First-principles data

Compound & Theory & Remark & Calculated electronic band gap of the insulating layer [eV] \\
\hline
amorphous Nd0.6Sc0.4O1.5 on 4H-SiC & dielectric-dependent PBE0 & a learned potential made the glass; 4f levels left out & 5.31 \\
a-B$_{0.9}$Ti$_{0.1}$O$_{1.55}$/GaN heterojunction & dielectric-dependent PBE0 & a learned potential made the glass & 8.67 \\
a-Al$_{0.7}$Y$_{0.3}$O$_{1.5}$/GaN heterojunction & dielectric-dependent PBE0 & a learned potential made the glass & 6.58 \\
a-AlN/4H-SiC heterojunction & dielectric-dependent PBE0 & a learned potential made the glass & 3.64 \\
a-B$_{0.7}$Y$_{0.3}$O$_{1.5}$/4H-SiC heterojunction & dielectric-dependent PBE0 & a learned potential made the glass & 8.10 \\
a-Al$_{0.5}$Sn$_{0.5}$O$_{1.5}$N$_{0.17}$/GaN heterojunction & dielectric-dependent PBE0 & a learned potential made the glass & 3.76 \\
amorphous Si0.7Al0.3O1.85 on GaN & dielectric-dependent PBE0 & a learned potential made the glass & 8.94 \\
a-Sm$_{0.9}$Nb$_{0.1}$O$_{1.6}$/GaN heterojunction & dielectric-dependent PBE0 & a learned potential made the glass; 4f levels left out & 5.39 \\
a-Ta$_{0.7}$B$_{0.3}$O$_{2.2}$/GaN heterojunction & dielectric-dependent PBE0 & a learned potential made the glass & 6.00 \\
a-Sc$_{0.6}$Al$_{0.4}$O$_{0.91}$N$_{0.39}$/GaN heterojunction & dielectric-dependent PBE0 & a learned potential made the glass & 4.70 \\
a-Sr$_{0.6}$P$_{0.4}$O$_{1.6}$/GaN heterojunction & dielectric-dependent PBE0 & a learned potential made the glass & 7.02 \\
a-Ti$_{0.7}$La$_{0.3}$O$_{1.85}$/GaN heterojunction & dielectric-dependent PBE0 & a learned potential made the glass & 4.97 \\